Simulation summary

According to RPBE on rescaled r2SCAN geometries, a freestanding 2.99 nm thick membrane with (0001) surface orientation, made of Ru (ruthenium) [No. 194] (14 atomic layers) (remark: this method missed its lab check on elements' work functions) has a workfunction ϕ of 4.80 eV. According to r2SCAN+rVV10, the Cu(110) surface carrying 16.7 adsorbed nitrogen atoms per nm², with no termination before adsorption (0.72 nm² cell) (remark: a rebuilt layer, which a real surface needn't reach; the slab may be too thin; this method missed its lab check on level shifts) has a vacuum level relative to the Fermi level of 5.26 eV and a shift in work function (ΔΦ) caused by the surface modification of 0.72 eV. At the r2SCAN+rVV10 level, a fully strained (unrelaxed in-plane) epitaxial Al layer on Ir(110) (1 monolayer) shows an electronic work function (EWF) of 3.79 eV, a shortest distance between the first layer and substrate Ir atoms of 2.52 Å, a Bader atomic charge averaged over the first layer of 1.82 e and a layer-resolved Hirshfeld spin moment per atom of the top layer, absolute value of 0.00 μB. According to r2SCAN+rVV10, the Al(110) surface carrying 2.2 adsorbed nitrogen atoms per nm², with no termination before adsorption (0.90 nm² cell) (remark: a rebuilt layer, which a real surface needn't reach; this method missed its lab check on level shifts) has a vacuum level relative to the Fermi level of 4.18 eV and a shift in work function (ΔΦ) caused by the surface modification of 0.00 eV. At the rev-vdW-DF2 level, an adlayer of dmap on Al-terminated θ-CuAl2(001) (1.83 nm² cell, dmap: 1-dimethylamino-2-propoxide) (remark: the surface itself rearranges; at best metastable in rev-vdW-DF2; may be far too high, as forms that rebuild the surface were set aside) shows a WF at 5.5 per nm² of 3.13 eV and a Bader net charge per adsorbed species (mean) at 5.5/nm² of -0.96 e. At the r2SCAN+rVV10 level, a fully strained (unrelaxed in-plane) epitaxial Os layer on Rh(111) (2 monolayers) (remark: the slab's magnetism may be an artefact) shows an electronic work function (EWF) of 5.41 eV, a shortest distance between the first layer and substrate Rh atoms of 2.66 Å, a Bader atomic charge averaged over the first layer of 0.12 e, a layer-resolved Hirshfeld spin moment per atom of the top layer, absolute value of 0.01 μB and a d-band center of the top layer relative to the Fermi level of -2.00 eV. At the RPBE on rescaled r2SCAN geometries level, a freestanding 1.07 nm thick membrane with (001) surface orientation, made of Al3Ti (titanium trialuminide) [No. 139] (D022 structure, 5 atomic layers, both faces Al-terminated) (remark: this method missed its lab check on elements' work functions) shows a workfunction ϕ of 4.15 eV. At the rev-vdW-DF2 level, a layer of surface-bound SiH3 on (021)-oriented ZrSi2 with silicon termination (unit cell with c < a < b) (0.92 nm² cell) (remark: at best metastable in rev-vdW-DF2) shows a WF at 8.7 per nm² of 4.23 eV, a Bader net charge per adsorbed species (mean) at 8.7/nm² of -0.21 e, a WF at 9.8 per nm² of 4.24 eV and a Bader net charge per adsorbed species (mean) at 9.8/nm² of -0.19 e.